{"compound": "wurtzite GaN co-doped with Ca (8.33% of cation sites) and Ti (8.33% of cation sites)", "system": "film orientation (0001), 0% biaxial strain, Ga40Ca4Ti4N48 simulation cell, one quasi-random structure", "method": "r2SCAN+rVV10", "effective coordination number of Ga": 3.9, "mean bond length of Ga [Å]": 1.949, "effective coordination number of Ca": 4.0, "mean bond length of Ca [Å]": 2.254, "effective coordination number of Ti": 3.9, "mean bond length of Ti [Å]": 1.941}
{"compound": "wurtzite GaN with Be on 16.7% of the cation sites and Hf on 16.7% of the cation sites", "system": "stress-free, one quasi-random Ga32Be8Hf8N48 cell", "method": "r2SCAN+rVV10", "effective coordination number of Ga": 4.0, "mean bond length of Ga [Å]": 1.948, "effective coordination number of Be": 3.8, "mean bond length of Be [Å]": 1.814, "effective coordination number of Hf": 4.0, "mean bond length of Hf [Å]": 2.043}